Simulation summary

According to r2SCAN, orthorhombic In₃TiHf₂ (space group Cmmm) has a 5d-projected electron count per Hf site in the occupied bands of 3.2, a hafnium 5d band centre (filled states only, Fermi level at zero) of -1.84 eV, a 3d-projected electron count per Ti site in the occupied bands of 2.8, a titanium 3d band centre (filled states only, Fermi level at zero) of -1.34 eV, a 5s-projected electron count per In site in the occupied bands of 1.0 and an indium 5s band centre (filled states only, Fermi level at zero) of -6.39 eV.

According to r2SCAN, monoclinic Sn₂Au₃Ca (space group C2/m) has a CIE L* of 83, a CIELAB a* (+ red, − green) of 1, a CIELAB b* (+ yellow, − blue) of 3 and a CIELAB chroma C* of 3.

At the r2SCAN level, Zr3NiPd3As4 (space group Pm) shows a volume of 17.8 Å3/atom.

According to r2SCAN, tetragonal Ga₂AuNb (space group P4/mmm) has a 4d-projected electron count per Nb site in the occupied bands of 4.6, a niobium 4d band centre (filled states only, Fermi level at zero) of -2.52 eV, a 5d-projected electron count per Au site in the occupied bands of 9.5, a gold 5d band centre (filled states only, Fermi level at zero) of -5.50 eV, a 4s-projected electron count per Ga site in the occupied bands of 1.1 and a gallium 4s band centre (filled states only, Fermi level at zero) of -7.20 eV.

At the r2SCAN+rVV10 level, monoclinic Y₄LaAs₅ (space group C2/m) shows a formation energy of -1.82 eV/atom.

At the r2SCAN level, tetragonal AlZnAg₂S₄ (space group I4̄) shows an avg. Bader charge (Ag) of 0.49 e, an avg. Bader charge (Zn) of 0.97 e, an avg. Bader charge (Al) of 2.34 e and an avg. Bader charge (S) of -1.07 e.

According to r2SCAN + spin-orbit coupling, KInGeO4 (space group P21/m) has an energy separation of the spin-split valence bands of 0.00 meV, a spin-splitting parameter α of the valence band of 0.00 eV Å, a conduction-band spin splitting of 0.00 meV and a spin-splitting parameter α of the conduction band of 0.00 eV Å.

At the r2SCAN+rVV10 level, monoclinic Y₂Tl₃SbSe₆ (space group C2/m) shows an electric field gradient (EFG) Vzz at yttrium nuclei of 1.30 ×10²¹ V/m², an yttrium electric field gradient (EFG) asymmetry parameter of 0.13, an electric field gradient (EFG) Vzz at antimony nuclei of -3.45 ×10²¹ V/m², an antimony electric field gradient (EFG) asymmetry parameter of 0.06, a magnitude of the Sb quadrupole coupling constant of 45.3 MHz and a Sb NQR frequency ν_NQR (highest line) of 13.6 MHz.

At the r2SCAN level, Ti3CoAl3Si2 (space group P-62m) shows a bare conduction-electron plasma energy Ep of 2.74 eV, a minimum principal-axis bare plasma energy ħω_p,min of 2.64 eV, a ħω of the lowest plasmon of 17.97 eV, an absorptance averaged over the solar spectrum in the opaque limit of 46 %, a daylight transmittance of a 10 nm film of 21 % and a width of the energy range where the principal components of Re ε differ in sign of 0.00 eV.

According to r2SCAN, BaCuF5 (space group Imma) has a magnitude of the Cu quadrupole coupling constant of 40.7 MHz and a Cu NQR frequency ν_NQR (highest line) of 20.4 MHz.

According to HSE06, trigonal AgLaBaCl₆ (space group P3̄1c) has a calculated energy band gap of 5.29 eV.

At the r2SCAN+rVV10 level, monoclinic BiY₆As₂Se₃ (space group C2/m) shows an ε′(633 nm) of 4.4 and an optical dielectric constant (imaginary part, 633 nm) of 3.5.

At the r2SCAN level, Zr3ZnIn (space group P21/m) shows a volume of 20.9 Å3/atom.

At the r2SCAN level, hexagonal Ag₆CaBa₂ (space group P6/mmm) shows an electric field gradient (EFG) Vzz at barium nuclei of 1.70 ×10²¹ V/m², a barium electric field gradient (EFG) asymmetry parameter of 0.00, a magnitude of the Ba quadrupole coupling constant of 9.69 MHz, a Ba NQR frequency ν_NQR (highest line) of 4.84 MHz, an electric field gradient (EFG) Vzz at calcium nuclei of -0.32 ×10²¹ V/m² and a calcium electric field gradient (EFG) asymmetry parameter of 0.00.

According to r2SCAN, CsNa(SH)2 (space group I4/m) has a hole effective mass in the ab plane of 2.0 mₑ and a hole mass parallel to the c-axis of 12 mₑ.

At the r2SCAN level, rhombohedral Cr₃GaMn₂Se₈ (space group R3̄m) shows a net magnetization of 0.00 μB per atom.

At the r2SCAN+rVV10 level, monoclinic CrAuSrTe₃ (space group P2₁/m) shows a Fermi-level DOS including spin-orbit effects of 0.07 per eV per atom.

At the r2SCAN level, orthorhombic Pd₂BaSi₂ (space group Cmcm) shows a spectral reflectance R(λ) at 450 nm of 39 %, a spectral reflectance R(λ) at 550 nm of 49 %, a spectral reflectance R(λ) at 633 nm of 49 % and a spectral reflectance R(λ) at 650 nm of 48 %.

At the r2SCAN level, orthorhombic SnAu₃Ca₂ (space group Pmm2) shows an ε′(633 nm) of 0.88 and an optical dielectric constant (imaginary part, 633 nm) of 12.

According to r2SCAN+U+rVV10, Tl5CrBr8 (space group Cmmm) has a volume of 38.5 Å3/atom.

According to r2SCAN, hexagonal Mn₃Ta₂Ge (space group P6₃/mmc) has a volume dependence of the magnetic moment, ∂ln m/∂ln V of 2.26 and a bulk modulus under hydrostatic loading of 181 GPa.

According to r2SCAN+rVV10, monoclinic NpAg₂K₂Se₄ (space group C2/m) has a separation of the two highest valence bands in the VBM spin channel of 0.41 eV.

At the r2SCAN+U level, monoclinic TiBaLiF₆ (space group C2/c) shows a separation of the two highest valence bands in the VBM spin channel of 0.00 eV.

According to r2SCAN+rVV10, C13H15N3O5 (space group P-1) has a convex hull distance ΔE_hull of 153 meV atom⁻¹, an E_coh of 4.93 eV/atom and a density of 1.52 g/cm3.